Simulation summary

HSE06 ΔSCF on r2SCAN geometries predicts that the Mg-Si pair (Mg_Zn–Si_Ga) in IGZO [P2/m] (Ga and Zn ordered in rows, charge +1, atom: O with 1 Si at 1.63 Å, 1 Mg at 2.01 Å and 1 Zn at 2.05 Å, 1.6 Å from the defect) (remark: such values missed their lab check) has an O 1s XPS chemical shift vs. the equivalent site in the defect-free crystal of 0.90 eV and an O 1s core-level binding energy shift relative to the average over O sites in the perfect crystal of 0.96 eV.